Calculated properties

DFT (r2SCAN) run on hexagonal HoNiAl [P-62m] finished: interband ε_2 at 0.5 eV = 51, interband ε_2 at 0.75 eV = 38, interband ε_2 at 1 eV = 30, interband ε_2 at 1.25 eV = 25, interband ε_2 at 1.5 eV = 15, interband ε_2 at 2 eV = 21
r2SCAN+rVV10 run on rhombohedral Rb4ZnBi2 [R-3m] finished: energy offset between the first and second valence bands = 0.00 eV
r2SCAN+rVV10 shifted to the HSE06 gap run on Cu2NpCl6 [P21/c] finished: calculated absorption onset relative to the band gap = 0.00 eV, direct absorption onset at α = 10 μm⁻¹ = 2.40 eV, α at 589 nm (direct transitions only) = 0.00 per μm, theoretical maximum power conversion efficiency of a 0.5 μm thick solar cell from direct absorption = 17.1 %
DFT (r2SCAN) run on cubic ReTcO6 [Fm-3m] finished: interband ε_2 at 0.5 eV = 5.0, interband ε_2 at 0.75 eV = 1.4, interband ε_2 at 1 eV = 0.52, interband ε_2 at 1.25 eV = 0.23, interband ε_2 at 1.5 eV = 0.11, interband ε_2 at 2 eV = 0.40
r2SCAN shifted to the HSE06 gap + spin-orbit coupling run on monoclinic K3Ac2BiO6 [C2/m] finished: direct absorption onset at α = 1 μm⁻¹ = 4.06 eV, calculated absorption onset relative to the band gap = 0.05 eV, direct absorption onset at α = 10 μm⁻¹ = 4.06 eV, α at 589 nm (direct transitions only) = 0.00 per μm, theoretical maximum power conversion efficiency of a 0.5 μm thick solar cell from direct absorption = 0.0 %
DFT (r2SCAN) run on monoclinic Ca2ReN3 [C2/c] finished: N(E_F) = 0.098 per eV per atom
DFT (r2SCAN) run on CuAl2Cr3Se8 [R3m] finished: mean combined spin moment of each Cr atom and the polarization it induces = 3 μB
DFT (r2SCAN) run on orthorhombic CaIrPd [Imma] finished: unscreened Drude plasma frequency ħω_p = 4.50 eV, smallest eigenvalue of the unscreened plasma frequency tensor = 3.36 eV, lowest plasmon energy = 9.43 eV, plasmonic quality factor −ε_1/ε_2 at 633 nm = 0.41, solar absorptance α_s (opaque) = 37 %, daylight transmission at 10 nm thickness = 23 %